r2SCAN run on monoclinic Ta2IrNi8 [C2/m], ε_biax = -0.75% in the (001) plane finished: density of states within about 0.4 eV of the Fermi level = 0.969 states/eV per atom, energy relative to the unstrained cell = 1.651 meV/atom, mean in-plane stress, positive in tension = -2.944 GPa
MS-PBEl run on monoclinic Cd3Zn3SeTe5 [P2/m], under 6 GPa finished: density of states within about 0.4 eV of the Fermi level = 0.355 states/eV per atom
r2SCAN run on Nb6MoCu5 [Immm] finished: density of states within about 0.4 eV of the Fermi level = 0.714 states/eV per atom
r2SCAN run on MgCu5S3Te3 [P3m1] finished: density of states within about 0.4 eV of the Fermi level = 0.682 states/eV per atom
r2SCAN run on brownmillerite Sr2Fe2O5 [Pbcm], under uniaxial strain of -0.8% in the [010] direction finished: density of states within about 0.4 eV of the Fermi level = 0.175 states/eV per atom, spin polarisation near the Fermi level = -62.47 %, largest spin moment on one atom = 3.806 μB, energy relative to the unstrained cell = 0.283 meV/atom, uniaxial stress, positive in tension = -0.919 GPa; vs measured: unstrained Sr2Fe2O5 (Pnma): ordered moment 4.5 μB (for Fe, 77 K)
PBEsol run on rhombohedral Ba3Cr2O8 [R-3m], ε_biax = +1.5% in the (10-10) plane finished: density of states within about 0.4 eV of the Fermi level = 0.398 states/eV per atom, spin polarisation near the Fermi level = 97.99 %, largest spin moment on one atom = 0.700 μB, energy relative to the unstrained cell = 2.706 meV/atom, mean in-plane stress, positive in tension = 1.831 GPa
r2SCAN run on monoclinic AuSe [C2/c] finished: density of states within about 0.4 eV of the Fermi level = 0.267 states/eV per atom
HSE06 run on tetragonal Ni12In3Sn [P4/mmm] finished: density of states within about 0.4 eV of the Fermi level = 0.285 states/eV per atom, spin polarisation near the Fermi level = -1.14 %, largest spin moment on one atom = 0.627 μB